optB88-vdW gives Ba4SeSH4 in #65 a computed band gap of 2.2 eV. HSE predicts that CoCs2S2F in #164 (+2.25% uniaxial deformation along [0001], cell otherwise fixed) has a computed band gap of 2.2 eV.